bare GaSb(110), etch step *Ga + *SbH2 + HBr(g) → *Ga-Br + SbH3(g) (HBr turning SbH2 into SbH3; once the site has reacted with 2 HBr), 1.58 nm² cell by r2SCAN+rVV10 (remark: not checked against measurements; a higher saddle may lie on the way; the barrier may be largely the molecule's release from another site; the saddle covers only a later part of the step; the saddle covers only part of the step) → E_a,rev (from adsorbed products) 0.31 eV
an O vacancy near the interface of amorphous SiO2 on monolayer MoS2, 4.5 Å into the amorphous SiO2 from interface 1, total charge 0, reaction: Si-Si + H2O → Si-OH + H-Si by r2SCAN+rVV10 (remark: one path at one site in one model; may include a change elsewhere in the stack; the products have a lower arrangement; not checked against measurements) → E_a,rev 2.74 eV